Computed values

At the HSE level, F4Ga2O in P-3c1 shows a calculated direct band gap of 5.05 eV.

According to HSE, 2H-LiNbSe2 has a calculated direct band gap of 1.70 eV.

According to HSE, Ca2CrHf4V2Si3O24 in C2 has a calculated direct band gap of 2.94 eV.

According to HSE, CaGeMn in P4/nmm has a calculated direct band gap of 0.45 eV and a calculated SOC-corrected band gap of 0.44 eV.

According to HSE, Tl3PbZrTe4I in P41 has a calculated direct band gap of 1.29 eV and a calculated SOC-corrected band gap of 0.87 eV.

According to r2SCAN+U, Li2NiO2 in P-3m1 has a calculated direct band gap of 4.07 eV.

At the r2SCANh level, Rh2MoO6 in P42/mnm shows a calculated direct band gap of 0.51 eV, a crystal density of 6.91 g/cm³ and an energy above the convex hull of competing phases of -8 meV/atom.

At the HSE level, BO4Sb in I41/amd shows a calculated direct band gap of 3.72 eV, a calculated SOC-corrected band gap of 3.69 eV, a crystal density of 6.11 g/cm³ and an energy above the convex hull of competing phases of 104 meV/atom.

At the HSE level, Cu2SiTe3 in Cmc21 shows a calculated direct band gap of 1.44 eV, a crystal density of 5.65 g/cm³ and an energy above the convex hull of competing phases of 6 meV/atom. As measured, Cu2SiTe3 (phase not stated) has a density of 5.47 g/cm³.

At the HSE level, Be2MgTe3 in Cc shows a calculated direct band gap of 3.10 eV.

According to HSE, orthorhombic ZnGeN2 in Pna21 has a calculated direct band gap of 3.28 eV, a calculated SOC-corrected band gap of 3.28 eV, a crystal density of 6.06 g/cm³ and an energy above the convex hull of competing phases of -201 meV/atom. Measurements on ZnGeN2 (Pna21) find a band gap of 3.3 eV (approximate value) and a band gap of 3.3 eV (orthorhombic, direct).

At the HSE level, As2Ge2Li2O10 in R3 shows a calculated direct band gap of 4.25 eV.

According to HSE, ScRhTe in F-43m has a calculated direct band gap of 1.07 eV, a crystal density of 7.48 g/cm³ and an energy above the convex hull of competing phases of -135 meV/atom.

According to HSE, Ag2AlBe6GaO10 in P-3m1 has a calculated direct band gap of 4.04 eV.

At the HSE level, LaN3Nb2O3Sr in Pmc21 shows a calculated direct band gap of 2.72 eV, a calculated SOC-corrected band gap of 2.69 eV, a crystal density of 6.29 g/cm³ and an energy above the convex hull of competing phases of -6 meV/atom.

According to HSE, α-Mo2O8Zr has a calculated direct band gap of 4.58 eV.

At the r²SCAN level, AlIn3K4P4 in Pm shows a calculated direct band gap of 1.06 eV.

According to HSE, OTl2 in P63mc has a calculated direct band gap of 1.21 eV.

According to HSE, O11Y2Zr4 in Cm has a calculated direct band gap of 5.81 eV.

At the HSE level, AlLuO3 in P63/mmc shows a calculated direct band gap of 5.66 eV, a calculated SOC-corrected band gap of 5.26 eV, a crystal density of 7.33 g/cm³ and an energy above the convex hull of competing phases of 84 meV/atom. Experiment gives AlLuO3 (perovskite, Pnma) a density of 8.3 g/cm³ (single crystal, Ce-activated).

At the HSE level, BaGeSe2 in Cc shows a calculated direct band gap of 2.39 eV and a calculated SOC-corrected band gap of 2.22 eV.

According to HSE, Mg6MnS8 in Fm-3m has a calculated direct band gap of 1.65 eV.

According to HSE, BBe2LiO4 in Pc has a calculated direct band gap of 9.29 eV.

According to HSE, CaCl6Cs2Ge in Fm-3m has a calculated direct band gap of 4.71 eV.